Compound	Case	Theory	Remark	Result
a free-standing (001) film of 8 cation layers cut from non-polar orthorhombic (Pbcn) ZrO2	indexed on a 5.0 × 5.6 × 5.2 Å cell, bare	r2SCAN on r2SCAN+rVV10 geometries	not checked against measurements; the Pbcn crystal isn't quite a minimum; the film left that phase as it relaxed, and what it became depends on the search	excess energy per surface area (mean of both faces, relative to the crystal) 1.483 J/m²; energy relative to the bulk monoclinic (P21/c) phase 452.6 meV per cation; magnitude of the difference between its faces' vacuum levels 0.00 eV
unsupported (001) nanosheet comprising 8 cationic layers of orthorhombic Pca21-HfO₂	polar c axis, in-plane lattice parameters relaxed, as-cut surface areas, clean surfaces, faces labeled by the as-cut polarization	PBEsol on r2SCAN+rVV10 geometries	not checked against measurements; the film left that phase as it relaxed, and what it became depends on the search	excess energy per surface area (mean of both faces, relative to the crystal) 1.285 J/m²; energy relative to the bulk monoclinic (P21/c) phase 322.7 meV per cation; vacuum level at the polarization's positive face minus that at its negative face 0.00 eV